Relaxed structures from a DFT study of H at the Σ7 (111) twist grain boundary in fcc Cu

They can include metastable forms and reference structures, such as a clean host or a free molecule. Learned potentials proposed many of the starting structures, and made any amorphous part.

A slab (Cu273H), relaxed in r2SCAN with the first 42 atoms held:
274
Lattice="10.0342 5.7932 0 -10.0342 5.7932 0 0 0 37.83" pbc="T T F"
Cu -1.196 1.985 16.758
Cu 1.238 2.7 16.771
Cu -3.12 3.577 16.845
Cu 3.57 3.576 16.845
Cu -7.377 4.401 16.824
Cu -0.688 4.401 16.824
Cu 6.002 4.401 16.824
Cu -5.055 5.263 16.818
Cu 1.634 5.263 16.818
Cu 8.324 5.262 16.818
Cu -9.389 6.02 16.764
Cu -2.7 6.02 16.764
Cu 3.989 6.02 16.764
Cu -6.956 6.858 16.823
Cu -0.267 6.858 16.823
Cu 6.422 6.858 16.823
Cu -4.541 7.778 16.758
Cu 2.148 7.778 16.758
Cu -2.107 8.493 16.771
Cu 4.583 8.493 16.771
Cu 0.225 9.37 16.845
Cu -6.488 5.548 18.933
Cu 0.201 5.548 18.933
Cu 6.891 5.547 18.933
Cu -1.233 1.346 19.019
Cu -3.642 2.269 18.954
Cu 3.047 2.269 18.954
Cu 0.613 3.101 19.006
Cu -1.733 3.868 18.957
Cu 4.956 3.868 18.957
Cu -4.057 4.72 18.957
Cu 2.633 4.72 18.957
Cu -8.827 6.426 19.011
Cu -2.138 6.426 19.011
Cu 4.552 6.426 19.011
Cu -4.577 7.139 19.019
Cu 2.112 7.139 19.019
Cu -0.297 8.062 18.954
Cu -2.732 8.894 19.006
Cu 3.957 8.894 19.006
Cu 1.612 9.661 18.957
Cu -0.712 10.513 18.957
H 4.52 4.679 5.522
Cu 0.211 1.643 6.513
Cu -4.081 2.471 6.516
Cu 2.59 2.453 6.515
Cu -1.691 3.302 6.513
Cu 4.994 3.309 6.467
Cu -5.99 4.135 6.514
Cu 0.698 4.13 6.515
Cu -3.603 4.953 6.513
Cu 3.095 4.953 6.464
Cu -7.904 5.779 6.515
Cu -1.217 5.784 6.514
Cu 5.468 5.776 6.465
Cu -5.513 6.614 6.517
Cu 1.176 6.607 6.517
Cu 7.859 6.611 6.516
Cu -3.128 7.438 6.515
Cu 3.555 7.463 6.514
Cu -0.732 8.26 6.515
Cu 1.649 9.095 6.514
Cu -2.622 9.916 6.515
Cu -0.256 10.75 6.514
Cu 2.14 3.856 8.541
Cu 6.895 5.503 8.541
Cu 2.616 6.322 8.54
Cu 4.997 7.149 8.54
Cu -5.989 8 8.542
Cu -3.614 8.821 8.54
Cu -0.738 0.538 8.556
Cu 1.651 1.368 8.555
Cu -2.65 2.194 8.556
Cu -0.261 3.021 8.555
Cu -4.56 3.852 8.556
Cu -2.17 4.677 8.553
Cu 4.519 4.677 8.591
Cu -6.472 5.507 8.559
Cu 0.22 5.504 8.557
Cu -4.081 6.334 8.555
Cu -1.691 7.16 8.555
Cu 0.698 7.987 8.559
Cu 3.086 8.815 8.555
Cu -1.215 9.642 8.557
Cu 1.174 10.47 8.559
Cu -1.215 1.915 10.609
Cu 1.178 2.749 10.604
Cu -3.125 3.57 10.611
Cu 3.561 3.569 10.621
Cu -7.424 4.396 10.613
Cu -0.733 4.399 10.61
Cu 5.959 4.397 10.619
Cu -5.036 5.23 10.611
Cu 1.656 5.228 10.611
Cu 8.34 5.229 10.607
Cu -9.334 6.055 10.611
Cu -2.648 6.054 10.608
Cu 4.042 6.059 10.617
Cu -6.946 6.886 10.607
Cu -0.257 6.882 10.612
Cu 6.43 6.881 10.611
Cu -4.56 7.711 10.608
Cu 2.133 7.706 10.604
Cu -2.173 8.538 10.604
Cu 4.524 8.535 10.604
Cu 0.219 9.366 10.614
Cu 0.223 1.645 12.664
Cu -4.08 2.473 12.678
Cu 2.607 2.472 12.68
Cu -1.689 3.296 12.674
Cu 5 3.296 12.678
Cu -5.984 4.129 12.67
Cu 0.705 4.13 12.674
Cu -3.598 4.954 12.675
Cu 3.092 4.955 12.679
Cu -7.899 5.778 12.672
Cu -1.211 5.778 12.671
Cu 5.479 5.777 12.676
Cu -5.516 6.613 12.674
Cu 1.175 6.612 12.674
Cu 7.863 6.612 12.674
Cu -3.123 7.437 12.667
Cu 3.567 7.439 12.669
Cu -0.737 8.267 12.674
Cu 1.656 9.087 12.675
Cu -2.638 9.922 12.676
Cu -0.254 10.748 12.675
Cu -0.74 0.547 14.723
Cu 1.656 1.353 14.727
Cu -2.656 2.197 14.745
Cu -0.239 3.028 14.724
Cu -4.545 3.861 14.749
Cu 2.144 3.861 14.75
Cu -2.157 4.662 14.744
Cu 4.532 4.662 14.747
Cu -6.465 5.505 14.738
Cu 0.223 5.506 14.737
Cu 6.914 5.506 14.74
Cu -4.086 6.338 14.723
Cu 2.604 6.34 14.725
Cu -1.687 7.146 14.726
Cu 5.002 7.147 14.727
Cu -6.002 7.99 14.747
Cu 0.687 7.99 14.745
Cu -3.583 8.821 14.725
Cu 3.106 8.823 14.725
Cu -1.2 9.654 14.749
Cu 1.187 10.456 14.742
Cu -3.143 3.613 21.041
Cu 3.546 3.612 21.041
Cu -5.526 4.455 21.031
Cu 1.163 4.455 21.031
Cu -7.914 5.259 21.03
Cu -1.225 5.259 21.031
Cu 5.465 5.259 21.03
Cu -6.026 6.922 21.034
Cu 0.663 6.922 21.034
Cu 7.353 6.922 21.034
Cu 0.202 9.406 21.041
Cu -2.181 10.248 21.031
Cu -0.264 0.298 21.055
Cu 1.633 1.974 21.053
Cu -0.764 2.78 21.053
Cu -3.609 6.091 21.055
Cu 3.08 6.091 21.055
Cu -1.712 7.767 21.052
Cu 4.977 7.767 21.053
Cu -4.109 8.573 21.053
Cu 2.58 8.573 21.053
Cu 0.201 1.68 23.114
Cu -2.192 2.505 23.108
Cu -4.577 3.34 23.108
Cu 2.112 3.34 23.108
Cu -6.963 4.162 23.104
Cu -0.274 4.162 23.104
Cu 6.415 4.162 23.104
Cu -2.662 4.988 23.108
Cu 4.028 4.988 23.107
Cu -5.056 5.82 23.105
Cu 1.634 5.821 23.105
Cu 8.324 5.821 23.105
Cu -7.447 6.644 23.104
Cu -0.758 6.644 23.105
Cu 5.932 6.644 23.104
Cu -3.144 7.473 23.114
Cu 3.546 7.474 23.114
Cu -5.537 8.298 23.108
Cu 1.153 8.298 23.108
Cu -1.232 9.133 23.108
Cu 0.683 10.781 23.108
Cu -1.233 1.402 25.175
Cu -3.622 2.23 25.173
Cu 3.067 2.229 25.173
Cu 0.68 3.058 25.174
Cu -1.709 3.884 25.172
Cu 4.981 3.884 25.173
Cu -4.098 4.714 25.173
Cu 2.591 4.714 25.173
Cu -6.488 5.54 25.171
Cu 0.201 5.54 25.171
Cu 6.891 5.54 25.171
Cu -8.877 6.367 25.175
Cu -2.188 6.367 25.175
Cu 4.502 6.367 25.175
Cu -4.578 7.195 25.175
Cu 2.112 7.195 25.175
Cu -0.278 8.023 25.173
Cu -2.665 8.851 25.174
Cu 4.024 8.851 25.175
Cu 1.636 9.677 25.173
Cu -0.754 10.507 25.173
Cu -0.279 0.297 27.24
Cu 1.633 1.952 27.239
Cu -0.756 2.779 27.239
Cu -3.146 3.607 27.238
Cu 3.544 3.607 27.238
Cu -5.535 4.435 27.239
Cu 1.155 4.435 27.238
Cu -7.924 5.262 27.238
Cu -1.234 5.262 27.238
Cu 5.455 5.262 27.238
Cu -3.624 6.09 27.24
Cu 3.066 6.09 27.24
Cu -6.013 6.917 27.238
Cu 0.676 6.917 27.238
Cu 7.366 6.917 27.238
Cu -1.712 7.745 27.239
Cu 4.977 7.745 27.239
Cu -4.101 8.573 27.239
Cu 2.588 8.573 27.24
Cu 0.199 9.4 27.238
Cu -2.19 10.228 27.238
Cu 0.202 1.671 29.298
Cu -2.188 2.498 29.297
Cu -4.576 3.326 29.297
Cu 2.113 3.326 29.297
Cu -6.965 4.154 29.298
Cu -0.276 4.154 29.297
Cu 6.413 4.154 29.298
Cu -2.665 4.981 29.298
Cu 4.024 4.981 29.297
Cu -5.054 5.809 29.298
Cu 1.635 5.809 29.298
Cu 8.324 5.809 29.298
Cu -7.443 6.636 29.298
Cu -0.754 6.636 29.298
Cu 5.935 6.636 29.298
Cu -3.143 7.464 29.299
Cu 3.547 7.464 29.299
Cu -5.532 8.292 29.297
Cu 1.157 8.292 29.298
Cu -1.232 9.12 29.297
Cu 0.68 10.775 29.298
Cu -1.23 1.394 31.34
Cu -3.619 2.222 31.34
Cu 3.071 2.222 31.34
Cu 0.682 3.049 31.34
Cu -1.707 3.877 31.339
Cu 4.982 3.877 31.34
Cu -4.096 4.704 31.34
Cu 2.593 4.705 31.34
Cu -6.485 5.532 31.34
Cu 0.204 5.532 31.34
Cu 6.893 5.532 31.34
Cu -8.874 6.36 31.34
Cu -2.185 6.36 31.34
Cu 4.504 6.36 31.34
Cu -4.574 7.187 31.34
Cu 2.115 7.187 31.34
Cu -0.274 8.015 31.339
Cu -2.663 8.843 31.34
Cu 4.027 8.843 31.34
Cu 1.637 9.67 31.34
Cu -0.752 10.498 31.34
